Simulation summary

## Zr3NbGa2C2 in P3m1
revTPSS results
remark: doubtful: it includes the strain energy of another functional's geometry
formation energy per atom: -0.8 eV/atom

## MgLaNO in P4/mmm
r2SCAN results
formation energy per atom: -2.0 eV/atom

## Rb2MnI4 in I4/mmm
PBEsol results
formation energy per atom: -1.2 eV/atom

## Na2LiGaI4 in No. 139
PET-OMat-S (machine-learned potential) results
formation energy per atom: -1.1 eV/atom

## Ba2CaSnTe4 in P2/m
PBEsol results
formation energy per atom: -1.3 eV/atom

## Ra4AsP3H4 in R3m
PBEsol+SOC results
remark: doubtful: it includes the strain energy of another functional's geometry
formation energy per atom: -0.6 eV/atom

## Ti3Fe in No. 71
RPA@r2SCAN results
formation energy per atom: -0.1 eV/atom

## BaSr2FeO5 in No. 71
HSE06 results
formation energy per atom: -2.3 eV/atom

## Ge4SnS3Se2 in No. 44
r2SCAN results
remark: doubtful: it relaxed to a cell whose proportions differ from the given one's by over 8%
formation energy per atom: -0.2 eV/atom

## HfPt4Se9Te in P3m1
r2SCAN+rVV10+SOC results
formation energy per atom: -0.6 eV/atom

## Ga2InN2As in No. 156
PET-MAD-S 1.6 (machine-learned potential) results
formation energy per atom: -0.2 eV/atom

## Ga3AlAs2N2 in No. 35
WC results
remark: doubtful: it includes the strain energy of another functional's geometry
formation energy per atom: -0.3 eV/atom

## Sc3RhAl3Si2 in No. 189
HSE06 results
remark: doubtful: it includes the strain energy of another functional's geometry
formation energy per atom: -1.0 eV/atom

## Pb5Se4Te in R-3m
r2SCAN results
formation energy per atom: -0.6 eV/atom

## rubidium tellurate in No. 139
HSE06 results
formation energy per atom: -1.3 eV/atom

## LaAg3Al in No. 8
LDA results
remark: doubtful: it includes the strain energy of another functional's geometry
formation energy per atom: -0.2 eV/atom

## LaYO2H2 in No. 115
MACE-MPA-0 (machine-learned potential) results
formation energy per atom: -2.4 eV/atom

## Ti2NbAl5 in No. 47
HSE06 results
remark: doubtful: it includes the strain energy of another functional's geometry
formation energy per atom: -0.5 eV/atom

## Zr8Pt2AgAu in No. 139
PBEsol results
formation energy per atom: -0.5 eV/atom

## NbRuAl2 in No. 123
LDA results
formation energy per atom: -0.5 eV/atom

## CsKNa2Te2 in No. 99
PBEsol results
formation energy per atom: -1.0 eV/atom

## K3TeH in No. 221
WC results
remark: doubtful: it includes the strain energy of another functional's geometry
formation energy per atom: -0.7 eV/atom

## Nb2Cu in No. 140
SevenNet-0 (machine-learned potential) results
formation energy per atom: 0.0 eV/atom

## AuAgCu2 in No. 139
rev-vdW-DF2 results
formation energy per atom: 0.0 eV/atom

## ZnHfO3 in No. 62
PBEsol results
formation energy per atom: -2.6 eV/atom

## Li2CdCl2Br2 in No. 65
HSE06 results
formation energy per atom: -1.5 eV/atom

## Mg6Cu2Pd in No. 164
HSE06 results
remark: doubtful: it includes the strain energy of another functional's geometry
formation energy per atom: -0.2 eV/atom

## KScS2 in No. 166
WC results
formation energy per atom: -2.0 eV/atom

## Ga3AlInBi3Sb2 in No. 1
PET-OMat-S (machine-learned potential) results
formation energy per atom: 0.0 eV/atom

## In2Br5Cl in P1
r2SCAN+D4 results
formation energy per atom: -1.3 eV/atom

## Ba2CuAgO3 in No. 8
r2SCAN+D4 results
remark: doubtful: it includes the strain energy of another functional's geometry
formation energy per atom: -1.7 eV/atom

## Mg2LaTaSe6 in No. 148
optB86b-vdW results
remark: doubtful: it includes the strain energy of another functional's geometry
formation energy per atom: -1.1 eV/atom